Task: estimate the PBE result for a (010)-oriented TaNbAsP surface [Imm2, No. 44] (film 5.1 angstroms in thickness).
Answer: surface energy σ 2.5 J m-2

Task: estimate the MACE-MPA-0 (machine-learned potential) result for a (010)-oriented Na<sub>3</sub>In<sub>2</sub>CoO<sub>6</sub> surface [C2/m, No. 12] (film 4.7 angstroms in thickness).
Answer: surface energy σ 1.3 J m-2

Task: estimate the LDA result for the (100) surface of Ga2AlAs2Sb [Pmn21] (4.1 Å film) (remark: doubtful: it includes the strain energy of another functional's geometry).
Answer: surface energy σ 0.6 J m-2

Q: What does PBEsol give for the (0001) surface of beta-Ge3N4 [P63/m] (4.6 Å film)?
A: The surface energy σ is 2.2 J m-2.

Task: estimate the r2SCAN result for a (11-20)-oriented RbTiPBr<sub>2</sub> surface [P-6m2, No. 187] (film 8.4 angstroms in thickness) (remark: doubtful: it includes the strain energy of another functional's geometry).
Answer: surface energy σ -0.1 J m-2

Task: estimate the PBEsol result for a (001)-oriented AgCu<sub>2</sub>Sn surface [Cmcm, No. 63] (film 4.4 angstroms in thickness).
Answer: surface energy σ 1.0 J m-2

Task: estimate the MACE-MPA-0 (machine-learned potential) result for a (010)-oriented CoNiB surface [Ima2, No. 46] (film 4.9 angstroms in thickness).
Answer: surface energy σ 2.9 J m-2

Q: What does SCAN give for the (11-20) surface of Ga2AlPAs2 [P3m1] (4.0 Å film) (remark: doubtful: it includes the strain energy of another functional's geometry)?
A: The surface energy σ is 0.6 J m-2.

Q: What does PBEsol give for a (110)-oriented zinc blende aluminum arsenide surface [F-43m, No. 216] (film 14.1 angstroms in thickness) (remark: doubtful: it includes the strain energy of another functional's geometry)?
A: The surface energy σ is 0.8 J m-2.

Task: estimate the revPBE result for a (0001)-oriented hafnium surface [P6/mmm, No. 191] (film 10.1 angstroms in thickness) (remark: doubtful: it includes the strain energy of another functional's geometry).
Answer: surface energy σ 1.6 J m-2

Task: estimate the LDA result for a (001)-oriented W<sub>2</sub>Mo surface [I4/mmm, No. 139] (film 18.9 angstroms in thickness) (remark: doubtful: it includes the strain energy of another functional's geometry).
Answer: surface energy σ 4.4 J m-2

Q: What does LDA give for the (001) surface plane of low cristobalite (silica) (film 5.3 angstroms in thickness) (remark: doubtful: it includes the strain energy of another functional's geometry)?
A: The surface energy σ is 2.2 J m-2.
When SiO2 (phase not stated) is measured, the mean surface energy is 0.3 J/m².